Simulation summary

According to hybrid DFT (HSE06), a neutral missing Se atom in tetragonal Cd$_{3}$Se$_{2}$Te (#119) (calculated in a cell of 30 atoms) has a calculated widest gap near the Fermi level of 1.765 eV and a calculated gap between filled and empty levels of 1.765 eV.
At the HSE06+D3(BJ) level, a neutral Al vacancy (site 3 of 3) in Al3B5N5P3 (Cm) (32-atom cell) shows a calculated widest gap near the Fermi level of 0.865 eV and a calculated gap between filled and empty levels of 0.000 eV.
According to WC, Si replacing O in rock-salt BaO (#225) (12.5% Si-doped) (remark: doubtful) has a calculated widest gap near the Fermi level of 0.206 eV. As measured, undoped BaO (NaCl structure, Fm-3m) has a band gap of 3.98 eV (2 K, direct, at X).
According to r²SCANh, a neutral Se interstitial in rhombohedral Cd$_{5}$Zn$_{3}$Se$_{2}$Te$_{6}$ (#160) (calculated in a cell of 48 atoms) has a calculated widest gap near the Fermi level of 1.305 eV and a calculated gap between filled and empty levels of 1.305 eV.
According to HISS, orthorhombic BeSiN2 (Pna21) has a calculated widest gap near the Fermi level of 7.263 eV and a calculated gap between filled and empty levels of 7.263 eV.
According to DFT (LDA), a neutral missing S atom (6-fold site) in rhombohedral AgInS$_{2}$ (#160) (calculated in a cell of 28 atoms) has a calculated widest gap near the Fermi level of 0.710 eV and a calculated gap between filled and empty levels of 0.710 eV. Experimentally, undoped AgInS2 (phase not stated) has a band gap of 1.95 eV.
According to DD-r²SCANH, monoclinic MgZn$_{5}$S$_{5}$Se (#6) has a calculated widest gap near the Fermi level of 3.757 eV and a calculated gap between filled and empty levels of 3.757 eV.
According to hybrid DFT (HSE06), a sheet of InGa3Se4 has a calculated widest gap near the Fermi level of 2.586 eV and a calculated gap between filled and empty levels of 2.586 eV.
According to DFT-PBEsol, triclinic Pb$_{4}$Hf$_{2}$Ti$_{2}$SeO$_{11}$ (#1) (pair in the middle configuration) has a calculated widest gap near the Fermi level of 2.030 eV and a calculated gap between filled and empty levels of 2.030 eV.
At the DFT-PBEsol level, Cd substituting for Zn in Zn2TiO4 (Fd-3m) (1 in 8) shows a calculated widest gap near the Fermi level of 3.217 eV and a calculated gap between filled and empty levels of 3.217 eV. Experiment gives undoped Zn2TiO4 (cubic inverse spinel, Fd-3m) an optical gap of 3.56 eV (direct Tauc plot, phase assigned within multiphase powder, diffuse reflectance Tauc plot).
At the HSE06+D3(BJ) level, a neutral missing Se atom (site 2 of 3) in orthorhombic Ga$_{4}$Se$_{3}$S (#31) (calculated in a cell of 32 atoms) shows a calculated widest gap near the Fermi level of 0.978 eV and a calculated gap between filled and empty levels of 0.978 eV.
According to M06-2X, I replacing Cl in rhombohedral K$_{3}$YCl$_{6}$ (#148) (substituted fraction x = 1/18) has a calculated widest gap near the Fermi level of 7.605 eV and a calculated gap between filled and empty levels of 7.605 eV.
According to DD-PBE0, a neutral Tl-on-Fr antisite in cubic Fr$_{2}$NaTlCl$_{6}$ (#225) (calculated in a cell of 40 atoms) (remark: doubtful) has a calculated widest gap near the Fermi level of 4.505 eV.
According to hybrid DFT (HSE06), Na2CdPbO4 (P2/m) has a calculated widest gap near the Fermi level of 1.972 eV and a calculated gap between filled and empty levels of 1.972 eV.
According to hybrid DFT (HSE06), O replacing F (next to 1 Co and 2 Mg) in orthorhombic MgCoF$_{4}$ (#65) (6.25% O doping, +1% biaxial strain in the (001) plane ({001} in the parent tetragonal cell)) (remark: doubtful) has a calculated widest gap near the Fermi level of 2.522 eV.
At the hybrid DFT (HSE06) level, As replacing Ge in tetragonal GeSi$_{4}$ (#88) (substituted fraction x = 1/8) (remark: doubtful: the k-mesh, or the interpolation on it, may be too coarse) shows a calculated widest gap near the Fermi level of 1.074 eV. In experiments on Si0.8Ge0.2 (alloy, amorphous), the optical gap is 1.62 eV (film, hydrogenated (a-Si1-xGex:H), glow discharge).
According to hybrid DFT (HSE06), Se replacing Br in a sheet of ScBr$_{3}$ (4.17% Se-doped) has a calculated widest gap near the Fermi level of 2.017 eV, a calculated gap between filled and empty levels of 2.017 eV, a net spin moment of the cell of 1 μB and a largest spin moment on one atom of 0.659 μB.
At the DFT (LDA) level, the Br_Se defect (site 2 of 2) in Pb3SSeTe (No. 156) (substitution level 1/6) shows a calculated widest gap near the Fermi level of 0.444 eV and a calculated gap between filled and empty levels of 0.000 eV.
At the GW (G0W0@r²SCAN) level, trigonal Li$_{2}$PdBr$_{6}$ (#162) shows a calculated widest gap near the Fermi level of 2.795 eV and a calculated gap between filled and empty levels of 2.795 eV.
At the hybrid DFT (HSE06) level, Be substituting for Si (site 2 of 2) in SiSe2 (P21/c) (1 in 8) shows a calculated widest gap near the Fermi level of 2.331 eV and a calculated gap between filled and empty levels of 2.331 eV. In the lab, undoped SiSe2 (phase not stated) shows a band gap of 2.4 eV.
At the hybrid DFT (HSE06) level, Sb replacing P in monoclinic LiAuP$_{2}$ (#12) (5% Sb-doped) shows a calculated widest gap near the Fermi level of 0.752 eV and a calculated gap between filled and empty levels of 0.752 eV.
According to HISS+SOC, Pt replacing Ni in a sheet of NiS$_{2}$ (substituted fraction x = 1/8) has a calculated widest gap near the Fermi level of 3.082 eV and a calculated gap between filled and empty levels of 3.082 eV.
According to AM05, a neutral missing Ba atom (9-fold site) in rhombohedral Ba$_{3}$SeO$_{6}$ (#148) (calculated in a cell of 30 atoms) has a calculated widest gap near the Fermi level of 2.760 eV and a calculated gap between filled and empty levels of 0.000 eV.
At the PBEsol+D3 level, orthorhombic Ag$_{3}$AsS$_{4}$ (#31) (remark: doubtful) shows a calculated widest gap near the Fermi level of 0.651 eV.